clean (0001) surface of ruthenium, reaction BuNH2 → C4H10N* + H* (by N-H scission; BuNH2 = butylamine), surface cell area 1.01 nm² / r2SCAN+rVV10 / N-H distance at the transition state (a bond that the reaction breaks) 1.57 Å / lower bound on the transition state's imaginary frequency 1199 cm-1